Computed values

Crystal; Space group; Case; Theory; Result
CaYPd4Si2P2; P4mm; (1+1) SL; r2SCAN; "density 6.647 g/cm³; mean distance to the nearest neighbour 2.484 Å; lattice constant a 4.104 Å; lattice constant c 9.976 Å; mean distance from Ca to its 16 nearest neighbours 3.177 Å; mean distance from Y to its 16 nearest neighbours 3.163 Å"
Ag2ZnCdInGa; Pm; 1 + 1 superlattice; r2SCAN; "density 8.438 g/cm³; mean distance to the nearest neighbour 2.776 Å; β of the conventional cell 91.69 °; mean distance from Zn to its 12 nearest neighbours 2.970 Å; mean distance from Cd to its 12 nearest neighbours 3.045 Å"
Ta4W2TiAl; P4/mmm; (1+1) SL; r2SCAN; "density 14.25 g/cm³; mean distance to the nearest neighbour 2.789 Å; lattice constant a 3.288 Å; lattice constant c 12.57 Å; mean distance from Al to its 14 nearest neighbours 2.969 Å; mean distance from Ti to its 14 nearest neighbours 3.045 Å"
BaSrCu6Si2; P-4m2; (1+1) SL; r2SCAN; "density 5.995 g/cm³; mean distance to the nearest neighbour 2.559 Å; lattice constant a 6.138 Å; lattice constant c 4.870 Å; mean distance from Ba to its 16 nearest neighbours 3.387 Å; mean distance from Sr to its 16 nearest neighbours 3.194 Å"
Mg4PdPtCu6; R-3m; (1+1) SL; r2SCAN; "density 7.355 g/cm³; mean distance to the nearest neighbour 2.593 Å; lattice constant a 4.857 Å; lattice constant c 25.86 Å; mean distance from Pd to its 12 nearest neighbours 2.713 Å; mean distance from Pt to its 12 nearest neighbours 2.711 Å"
Y2SeSF2; P2/m; 1 + 1 superlattice; HSE06; "density 4.450 g/cm³; mean distance to the nearest neighbour 2.468 Å; lattice constant a 6.782 Å; lattice constant b 3.965 Å; lattice constant c 9.458 Å; β of the conventional cell 106.4 °"
CaHgGe; P6_3/mmc; -; r2SCAN; "density 7.107 g/cm³; mean distance to the nearest neighbour 2.854 Å; lattice constant a 4.531 Å; lattice constant c 8.235 Å; mean distance from Ca to its 12 nearest neighbours 3.329 Å"
Am2O2BrCl; P2_1/m; (2+2) SL; PBEsol; "density 9.676 g/cm³; mean distance to the nearest neighbour 2.545 Å; lattice constant a 6.974 Å; lattice constant b 3.945 Å; lattice constant c 7.903 Å; β of the conventional cell 90.26 °"
Ag4SiGeS2Te4; Cm; (2+2) SL; HSE06; "density 5.546 g/cm³; mean distance to the nearest neighbour 2.451 Å; lattice constant a 7.431 Å; lattice constant b 13.26 Å; lattice constant c 13.45 Å; β of the conventional cell 90.00 °"
CsRbZn2Sb2; P-3m1; -; r2SCAN; "density 4.672 g/cm³; mean distance to the nearest neighbour 3.065 Å; lattice constant a 4.559 Å; lattice constant c 11.70 Å; mean distance from Sb to its 3 nearest neighbours 2.632 Å"
NbMoS4; R3m; (1+1) SL; r²SCAN+D3(BJ); "density 4.758 g/cm³; mean distance to the nearest neighbour 2.435 Å; lattice constant a 3.253 Å; lattice constant c 36.22 Å; mean distance from Mo to its 6 nearest neighbours 2.419 Å; mean distance from Nb to its 6 nearest neighbours 2.453 Å"
NbSeSH; R3m; (2+2) SL; r²SCAN+D3(BJ); "density 5.367 g/cm³; mean distance to the nearest neighbour 2.262 Å; lattice constant a 3.370 Å; lattice constant c 38.68 Å; mean distance from S to its 6 nearest neighbours 2.531 Å; mean distance from Se to its 6 nearest neighbours 2.627 Å"
Ir2Sn2SeS; P-1; (4+4) SL; HSE06; "density 10.51 g/cm³; mean distance to the nearest neighbour 2.463 Å; lattice constant a 6.310 Å; lattice constant b 6.334 Å; lattice constant c 12.53 Å; mean distance from Se to its 4 nearest neighbours 2.518 Å"
RbKAuP; Ama2; -; HSE06; "density 4.825 g/cm³; mean distance to the nearest neighbour 2.895 Å; lattice constant a 6.400 Å; lattice constant b 7.500 Å; lattice constant c 10.11 Å; mean distance from Au to its 2 nearest neighbours 2.400 Å"
ZrHfCrSe; Pmma; (2+2) SL; r2SCAN; "density 8.747 g/cm³; mean distance to the nearest neighbour 2.710 Å; lattice constant a 8.646 Å; lattice constant b 3.511 Å; lattice constant c 10.02 Å; mean distance from Hf to its 10 nearest neighbours 2.979 Å"
AlSe; Fm-3m; -; r2SCAN; "density 4.377 g/cm³; mean distance to the nearest neighbour 2.719 Å; lattice constant a 5.438 Å; mean distance from Al to its 6 nearest neighbours 2.719 Å"